Computed values

gaseous SbH2(tBu), name: (tert-butyl)dihydridoantimony | binary-encounter-Bethe (BEB) theory on Hartree-Fock orbitals with an ωB97M-V threshold (remark: this method missed its lab check) | total electron-impact ionization cross section at the peak 16.0 Å²
gaseous CoCp(CO)(OH2), name: aqua(carbonyl)(cyclopentadienyl)cobalt | binary-encounter-Bethe (BEB) theory on G0W0 levels//ωB97X-D3(BJ) (remark: not checked against measurements; a ground state's spin is unsure) | total electron-impact ionization cross section at the peak 22.3 Å² | electron impact energy at maximum σ_ion 85 eV
gaseous GaH2(SiMe3), name: dihydrido(trimethylsilyl)gallium | binary-encounter-Bethe (BEB) theory on Hartree-Fock orbitals with an ωB97M-V threshold (remark: this method missed its lab check) | total electron-impact ionization cross section at the peak 16.0 Å²
gaseous SeBr(NH2), name: amidobromoselenium | binary-encounter-Bethe (BEB) theory on G0W0 levels//ωB97X-D3(BJ) (remark: this method missed its lab check) | total electron-impact ionization cross section at the peak 11.6 Å²
gaseous Ti(tBu)(OMe)3, name: (tert-butyl)trimethoxotitanium | binary-encounter-Bethe (BEB) theory on Hartree-Fock orbitals with an ωB97M-V threshold (remark: not checked against measurements) | total electron-impact ionization cross section at the peak 26.7 Å² | electron impact energy at maximum σ_ion 81 eV
gaseous SnHBr3, name: tribromohydridotin | binary-encounter-Bethe (BEB) theory on Hartree-Fock orbitals with an ωB97M-V threshold (remark: this method missed its lab check) | total electron-impact ionization cross section at the peak 15.2 Å²
gaseous Te(OH)(OiPr), name: hydroxo(isopropoxo)tellurium | binary-encounter-Bethe (BEB) theory on Hartree-Fock orbitals with an ωB97M-V threshold (remark: this method missed its lab check) | total electron-impact ionization cross section at the peak 15.5 Å²
gaseous In(vinyl)3, name: trivinylindium | binary-encounter-Bethe (BEB) theory on Hartree-Fock orbitals with an ωB97M-V threshold (remark: this method missed its lab check) | total electron-impact ionization cross section at the peak 19.1 Å²
gaseous SiMe2Cl, name: chlorodimethylsilicon | binary-encounter-Bethe (BEB) theory on Hartree-Fock orbitals with an ωB97M-V threshold (remark: this method missed its lab check) | total electron-impact ionization cross section at the peak 12.2 Å²
gaseous SiF3(hfac), name: trifluoro(hexafluoroacetylacetonato)silane | binary-encounter-Bethe (BEB) theory on Hartree-Fock orbitals with an ωB97M-V threshold (remark: this method missed its lab check) | total electron-impact ionization cross section at the peak 18.8 Å²
gaseous AsCl2(OEt), name: dichloro(ethoxy)arsine | binary-encounter-Bethe (BEB) theory on Hartree-Fock orbitals with an ωB97M-V threshold (remark: this method missed its lab check) | total electron-impact ionization cross section at the peak 15.7 Å²
gaseous Zn(NEtMe)2, name: bis(ethylmethylamido)zinc | binary-encounter-Bethe (BEB) theory on G0W0 levels//ωB97X-D3(BJ) (remark: this method missed its lab check) | total electron-impact ionization cross section at the peak 25.8 Å²